| Compound | Space group | Functional | Electron λ_mfp (300 K, r2SCAN) [nm] |
|---|---|---|---|
| NaNb3B8 | No. 191 | phonons alone in r²SCAN, at 300 K | 13.6 |
| PdPtSn2 | P-3m1 | phonons alone in r²SCAN, at 300 K | 12.0 |
| Ni3Ga2Ge | No. 191 | phonons alone in r²SCAN, at 300 K | 11.4 |
| PdPtZn2 | No. 123 | phonons alone in r²SCAN, at 300 K | 34.8 |
| ThRh3B | No. 221 | phonons alone in r²SCAN, at 300 K | 68.7 |
| half-Heusler CuCdSb | - | phonons alone in r²SCAN, at 300 K | 11.9 |
| Lu2IrPd | No. 225 | phonons alone in r²SCAN, at 300 K | 20.6 |
| Ba2GeC3H2 | R-3m | phonons alone in r²SCAN, at 300 K | 14.3 |
| ThReB4 | No. 65 | phonons alone in r²SCAN, at 300 K | 13.5 |
| ScMgIr2 | No. 225 | phonons alone in r²SCAN, at 300 K | 24.9 |
| Ti2Si | No. 140 | phonons alone in r²SCAN, at 300 K | 9.0 |
| ZrGaAl2 | I4/mmm | phonons alone in r²SCAN, at 300 K | 18.0 |
| Pt4ZnInSi | No. 123 | phonons alone in r²SCAN, at 300 K | 24.1 |
| Lu3Si5H | No. 189 | phonons alone in r²SCAN, at 300 K | 13.5 |
| Nb2Te | No. 129 | phonons alone in r²SCAN, at 300 K | 2.6 |
| Pt2Al3 | P-3m1 | phonons alone in r²SCAN, at 300 K | 30.9 |
| SrRhH3 | Pm-3m | phonons alone in r²SCAN, at 300 K | 60.3 |
| ScTiB4 | P6/mmm | phonons alone in r²SCAN, at 300 K | 17.3 |
| V4AlGeC2 | No. 187 | phonons alone in r²SCAN, at 300 K | 8.3 |
| LaScSiH | No. 139 | phonons alone in r²SCAN, at 300 K | 9.4 |
| YbAlSi | No. 63 | phonons alone in r²SCAN, at 300 K | 8.1 |
| CsRh2As2 | No. 139 | phonons alone in r²SCAN, at 300 K | 12.3 |
| Zr2ZnGa3Al2 | I4mm | phonons alone in r²SCAN, at 300 K | 15.8 |
| Sc2TcAg2 | No. 139 | phonons alone in r²SCAN, at 300 K | 6.9 |
| PdTl2 | I4/mcm | phonons alone in r²SCAN, at 300 K | 6.0 |
| LaIrGe2 | No. 63 | phonons alone in r²SCAN, at 300 K | 4.8 |
| KIn4 | No. 139 | phonons alone in r²SCAN, at 300 K | 12.2 |
| Heusler YMgZn2 | - | phonons alone in r²SCAN, at 300 K | 12.2 |
| ThZn2Al2 | No. 139 | phonons alone in r²SCAN, at 300 K | 12.8 |
| ThPaB4C2 | No. 25 | phonons alone in r²SCAN, at 300 K | 8.7 |
| Pd3AuTl2Se | No. 129 | phonons alone in r²SCAN, at 300 K | 3.7 |
| B2 CoAl | Pm-3m | phonons alone in r²SCAN, at 300 K | 85.2 |